First-principles data

## COOH adsorbed on Sc/Si-terminated ScSi(010) (axes c < a < b)
rev-vdW-DF2 results
remark: the program warned about an electronic state
smallest bond length between O of the adsorbate and Sc of the surface: 2.14 angstrom
smallest bond length between C of the adsorbate and Sc of the surface: 2.39 angstrom
longest O-C bond length in the adsorbate: 1.35 angstrom
intra-adsorbate O–H bond length: 0.99 angstrom